pair of neutral Nb and Cd atoms in vacuum, unrestricted formalism, lowest electronic state obtained by scalar-relativistic r²SCAN → net number of unpaired spins (0.7 Å apart) 3, net number of unpaired spins (0.8 Å apart) 5, net number of unpaired spins (0.9 Å apart) 3, net number of unpaired spins (1 Å apart) 3, net number of unpaired spins (1.1 Å apart) 3, net number of unpaired spins (1.2 Å apart) 3
α-germanium monoselenide (Pnma, #62), substitutional silicon on the selenium site, μ_i = μ_i(pure element) for every species by rev-vdW-DF2 with HSE06 band edges (remark: not checked against measurements) → formation energy with Fermi level in mid gap 2.23 eV, most stable charge with Fermi level in mid gap -2 e
low-density amorphous InGaZnO₄ (5.24 g/cm³), In atom (bonded to 6 O; to 5 O without the defect; 3.13 Å from the defect) at interstitial H (charge -1; as a hydroxyl; nearest metals Ga at 2.5 Å, In at 2.6 Å, In at 2.8 Å, In at 2.8 Å and In at 3.1 Å) by LAK on r²SCAN geometries (remark: such values missed their lab check, which had only other elements; a learned potential made the glass; metals trap two of the electrons, and in HSE06 such forms are almost never as stable as charge +1) → quadrupole coupling C_Q of ¹¹⁵In 215 MHz
a-GaZnO (Ga:Zn = 1:5), Zn atom (bonded to 4 O; 3.49 Å from the defect) at an O vacancy holding one H (charge +1; as H on metal; the missing O was bonded to 1 Ga and 3 Zn; nearest metals Zn at 1.5 Å, Zn at 2.1 Å, Zn at 2.1 Å, Ga at 2.4 Å and Zn at 3.4 Å) by LAK on r²SCAN geometries (remark: such values missed their lab check; a learned potential made the glass) → quadrupole coupling C_Q of ⁶⁷Zn 26.6 MHz
2H-aluminum nitride, interstitial carbon, charge state 0, S = 1, approximately Cs symmetry by PBEsol on HSE06 geometries (remark: the ground state is unsure) → net spin on all the Al atoms 0.35 electrons, net spin on all the C atoms 0.76 electrons, net spin on all the N atoms 0.90 electrons
the gas-phase dissociative electron attachment e⁻ + Hdmamp → (CH3)2NCHC(CH3)2OH + H⁻, parent molecule: 1-dimethylamino-2-methyl-2-propanol by B2GP-PLYP-D3(BJ)//ωB97X-D3(BJ) (remark: not checked against measurements) → thermochemical threshold energy at 0 K 3.31 eV
(110)-oriented Si with a HfO₂/SiO₂ stack on top, Si dangling bond (backed by three Si, a centre of the Pb family) near the interface, in the silicon, 0.9 Å away from interface 1 with SiO₂, top (110) face by HSE06 (remark: one site in one model; one charge is only metastable; this method failed its lab check) → transition level above valence band of Si (0/-1) 1.26 eV, transition level below conduction band of Si (0/-1) -0.13 eV, transition level above valence band of amorphous SiO2 (0/-1) 4.80 eV, transition level below conduction band of amorphous SiO2 (0/-1) 2.67 eV, transition level above valence band of amorphous HfO2 (0/-1) 4.11 eV, transition level below conduction band of amorphous HfO2 (0/-1) 1.44 eV
gas-phase ion-pair formation e⁻ + ZrCl(OMe) → Zr(OMe)⁺ + Cl⁻ + e⁻ by r²SCAN-D4//ωB97X-D3(BJ) (remark: not checked against measurements; a ground state's spin is unsure) → thermochemical threshold energy at 0 K 7.57 eV
methylated amorphous SiO2 (a model of SiOCH), with 2.8 Si-CH3 and 1.4 OH per nm², (1,3-cyclohexadiene)(p-cymene)ruthenium adsorbed on a full inhibitor layer of bis(dimethylamino)dimethylsilane (bound by SiMe2(NMe2)2 + H* → SiC4H12N* + C2H7N; 0.7 per nm²), 1.45 nm² cell by HSE06-D3(BJ)//r²SCAN+rVV10 (remark: not checked against measurements; one patch of a glass that a learned potential made; the slab may have a lower form) → molecular adsorption energy (negative if bound) -0.94 eV
clean (001) surface of silicon with 2×1 periodicity, reaction SiH3CH3(g) → SiH2CH3* + H* (dissociative adsorption; SiH2CH3 goes to the Sb atom and H to the Si atom) at the two atoms of one dimer (bare Si and bare Sb), cell cross-section 2.36 nm² parallel to the surface by RPBE//r²SCAN+rVV10 (remark: not checked against measurements) → adsorption energy before reaction (negative if bound) 0.12 eV, reaction energy (from the separated reactants to the product) -0.36 eV
the reaction Si3H8* + I* → SiH3SiH2SiH2* + HI* on Si-terminated tetragonal MoSi2(112) by harmonic transition-state theory on RPBE//rev-vdW-DF2 → log10 of the forward rate constant in s⁻¹ (200 °C, per site at unit coverages) -0.6, log10 of the forward rate constant in s⁻¹ (300 °C, per site at unit coverages) 1.6, log10 of the forward rate constant in s⁻¹ (400 °C, per site at unit coverages) 3.2, log10 of the backward rate constant in s⁻¹ (300 °C, per site at unit coverages) 7.4
C₅H₁₀NO₂(1+) (solvent: water), singlet, protonated at amine N and carboxyl O; ligand, in any protonation state: L-prolinate by ωB97M-V/SMD//B3LYP-D4 with no outer waters → intrinsic atomic orbital charge on the most negative donor atom -0.57 e, intrinsic atomic orbital charge on the most positive H 0.440 e